Simulation summary

At the r²SCAN+SOC level, a Ca2Pt2Ge(100) slab (Fdd2) (d_slab = 7.3 Å) shows a vacuum work function of 3.6 eV.
According to DFT-r2SCAN, a Co2Pt3Ni(0001) slab (P-3m1) (d_slab = 19.3 Å) has a surface energy σ of 1.2 J/m2.
According to DFT-PBEsol, a gallium-on-zinc substitution in Ca3Zn2As4 (C2/m) (substituted fraction x = 1/8) has a ΔE_sub of 0.1 eV.
At the BEEF-vdW level, the neutral titanium vacancy (site 4 of 5) in Ti12NiAl3 (P4/mmm) (32-atom host supercell, chemical potentials taken from the elemental phases) (remark: doubtful: it includes the strain energy of another functional's geometry) shows a formation energy E_f of 1.7 eV.
According to EV93, a CsAuTe(001) slab (Pmma) (d_slab = 7.3 Å) has a conduction band minimum below the vacuum level of 1.4 eV.
At the MS1 level, Pt substituting for Ge in thortveitite-type In2Ge2O7 (C2/m) (1 in 6) (remark: doubtful: it includes the strain energy of another functional's geometry) shows a ΔE_sub of 6.2 eV.
At the BEEF-vdW level, In3NPSb (Cm) shows a near-Fermi-level density of states (DOS, window half-width ≈ 0.4 eV) of 0.139 states/eV per atom.
At the DFT-HSE06 level, a vanadium-on-lead substitution (site 2 of 2) in PtNiPb2O6 (R3) (substituted fraction x = 1/6) (remark: not the ground state) shows a near-Fermi-level density of states (DOS, window half-width ≈ 0.4 eV) of 0.024 states/eV per atom, a spin polarisation near the Fermi level of -43.99 %, a net magnetic moment of the simulation cell (spin only) of 5 μ_B and a largest on-site spin moment of 1.748 μ_B.